RbO in Immm / PBEsol / direction-averaged optical dielectric constant 2.772 / long-wavelength refractive index n∞ averaged over polarisation directions 1.665
Sn2GeSiO8 in C2 / r2SCAN / direction-averaged optical dielectric constant 2.850 / long-wavelength refractive index n∞ averaged over polarisation directions 1.688
TiSn2O6 in C222 / PBE / direction-averaged optical dielectric constant 3.004
ScInGa2N4 in Pm / PBE / direction-averaged optical dielectric constant 6.720
CsKPdF6 in F-43m / PBEsol / direction-averaged optical dielectric constant 2.345 / long-wavelength refractive index n∞ averaged over polarisation directions 1.531 / birefringence (ne − no) 0.000
Cs4F2ICl in P4/m / PBE+D4 / direction-averaged optical dielectric constant 2.759 / long-wavelength refractive index n∞ averaged over polarisation directions 1.661 / birefringence (ne − no) 0.054
Lu2SO2 in Ima2 / r2SCAN / direction-averaged optical dielectric constant 4.866 / long-wavelength refractive index n∞ averaged over polarisation directions 2.206
trigonal LiNbO3 / PBEsol / direction-averaged optical dielectric constant 5.482 / long-wavelength refractive index n∞ averaged over polarisation directions 2.341 / birefringence (ne − no) -0.036 [experiment: electronic permittivity = 4.5 (single crystal, at 1060 nm, square of refractive index at 1.06 um), refractive index = 2.2 (at 1060 nm, 298 K), size of the birefringence = 0.0898 (single crystal, at 650 nm)]
Ca2SeO in P4/mmm / PBEsol / direction-averaged optical dielectric constant 5.215 / long-wavelength refractive index n∞ averaged over polarisation directions 2.284
ZrGeO4 in Cmmm / LDA / direction-averaged optical dielectric constant 4.872 / long-wavelength refractive index n∞ averaged over polarisation directions 2.207
Rb2LiInCl6 in Fm-3m / PBEsol / direction-averaged optical dielectric constant 3.076 / long-wavelength refractive index n∞ averaged over polarisation directions 1.754 / birefringence (ne − no) 0.000
Rb2TeBr3Cl3 in Fmm2 / PBE / direction-averaged optical dielectric constant 4.164 / long-wavelength refractive index n∞ averaged over polarisation directions 2.041
Rb2PdC2 in P-3m1 / PBEsol / direction-averaged optical dielectric constant 5.334 / long-wavelength refractive index n∞ averaged over polarisation directions 2.310
gamma-Ge3N4 in Fd-3m / PBE / direction-averaged optical dielectric constant 7.135
YbMg2SbBi in P3m1 / PBE (remark: doubtful) / direction-averaged optical dielectric constant 12.74 / long-wavelength refractive index n∞ averaged over polarisation directions 3.570
zinc-blende MgSe / PBEsol / direction-averaged optical dielectric constant 4.731 / long-wavelength refractive index n∞ averaged over polarisation directions 2.175 / birefringence (ne − no) 0.000 [experiment: MgSe (rock salt, Fm-3m): electronic permittivity = 5.9, refractive index = 2.44 (at 589 nm)]
Ba2SnTiO6 in P4mm / PBE / direction-averaged optical dielectric constant 5.078 / long-wavelength refractive index n∞ averaged over polarisation directions 2.253 / birefringence (ne − no) -0.080
NaLiTa2O6 in R3 / r2SCAN / direction-averaged optical dielectric constant 3.680 / long-wavelength refractive index n∞ averaged over polarisation directions 1.918 / birefringence (ne − no) -0.322
CsRbNaScF6 in F-43m / PBEsol / direction-averaged optical dielectric constant 2.311
AlGa3N4 in Pm-3m / LDA (remark: doubtful) / direction-averaged optical dielectric constant 7.429 / long-wavelength refractive index n∞ averaged over polarisation directions 2.726
InAl2N3 in Cmc21 / r2SCAN+D3(BJ) / direction-averaged optical dielectric constant 5.030 / long-wavelength refractive index n∞ averaged over polarisation directions 2.243
CsRbCd2F6 in Fm-3m / PBE / direction-averaged optical dielectric constant 2.491 / long-wavelength refractive index n∞ averaged over polarisation directions 1.578 / birefringence (ne − no) 0.000
cubic spinel ZnAl2S4 / PBEsol / direction-averaged optical dielectric constant 6.525 / long-wavelength refractive index n∞ averaged over polarisation directions 2.554 / birefringence (ne − no) 0.000
Li8SO3 in Pm-3m / PBE / direction-averaged optical dielectric constant 3.306 / long-wavelength refractive index n∞ averaged over polarisation directions 1.818 / birefringence (ne − no) 0.000